compound; symmetry; functional; remark; ΔHf [eV atom⁻¹]
Rh5Mn; P-3m1; DFT (PBEsol); -; -0.01
Co2Cu3; R-3m; DFT (PBEsol); -; 0.05
Cs2SnClBr5; #107; PET-OMat-S (machine-learned potential); -; -1.46
In2Ga4PSb5; #8; DFT (r2SCAN); -; -0.24
SrCa4Mg; P4/mmm; WC; -; -0.02
SbCr2AlO6; R3; hybrid DFT (HSE06); -; -2.06
Hf5In11; #99; DFT (PBEsol); -; -0.16
YRu; #194; r²SCAN-L; -; -0.29
PbSnZnSe3; #156; hybrid DFT (HSE06); -; -0.48
GaAl2P3; #156; hybrid DFT (HSE06); -; -0.66
Rh4Ir; #166; BEEF-vdW; doubtful: it includes the strain energy of another functional's geometry; 0.02
MnFeCo16; C2/m; MACE-MPA-0 (machine-learned potential); -; 0.02
Sc5Ag4Zn; #123; r²SCAN+D3(BJ); -; -0.32
HfMo2Sn; #11; PET-OMat-S (machine-learned potential); -; -0.04
Nb2PtNi; #11; mBEEF; doubtful: it includes the strain energy of another functional's geometry; -0.46
Ni2PSb2Cl; #4; DFT (PBEsol); -; -0.29